First-principles data

DFT-HSE06 predicts that BaHLiS [#129] has a conduction-band effective mass of 0.42 mₑ.
DFT-PBEsol predicts that O₈Sc₄Sn [#12] (lattice parameters set to Sc₄GeO₈ values) has a lowest ω_opt(Γ) (< 0 if imaginary) of 103.2 cm-1, an orientationally averaged electronic relative permittivity εr,∞ of 4.413 and a n_avg (long-wavelength limit, mean over directions) of 2.101.
DFT-HSE06 predicts that LaO₄Y [#8] (lattice parameters set to LuYO₄ values) has a calculated band gap Eg of 5.6 eV.
DFT-r2SCAN gives BGaP₂ [#8] a ρ of 3.779 g/cm3, an average nearest-neighbor distance of 2.087 Å, a lattice parameter a of 12.99 Å, a b of 3.488 Å, a c lattice constant of 6.177 Å and a conventional unit cell angle β of 116.5 deg.
DFT-HSE06 gives MoO₅Zn₂ [#5] (6 GPa) a volume per atom of 12 Å³/atom.
DFT (LDA) predicts that BiINa₂O₆ [#225] has a volume per atom of 15 Å³/atom.
DFT-r2SCAN predicts that SSeTe₂Zn₄ [#160] has a direction-averaged hole mass mh (harmonic mean) of 0.280 mₑ.
PET-MAD-S 1.6 (machine-learned potential) gives V2MoPd [P4/mmm] a lowest ω_opt(Γ) (< 0 if imaginary) of 131.3 cm-1.
DFT-HSE06 gives In₃NaP₂Te₂ [#115] (lattice parameters set to NaIn₃P₂Se₂ values) an average nearest-neighbor distance of 2.602 Å and a mean bond length between the Te site and its 4 nearest neighbours of 2.780 Å.
DFT-PBEsol gives wurtzite MgSe [P63mc] (-2.4% biaxial strain in the (10-10) plane) (remark: without LO-TO splitting) a highest Γ-point phonon frequency of 294 cm-1.
PET-OMat-S (machine-learned potential) predicts that Sr2AuN [R-3m] has a VRH shear modulus G of 21.25 GPa, a Young's modulus E in the Hill approximation of 54.39 GPa, a stiffness matrix element C11 of 69.08 GPa, a stiffness matrix element C12 of 25.20 GPa, a stiffness matrix element C13 of 28.06 GPa and a stiffness matrix element C33 of 69.92 GPa.
DFT-r2SCAN gives Ag₂V₃ [#139] a lowest ω_opt(Γ) (< 0 if imaginary) of 95.58 cm-1.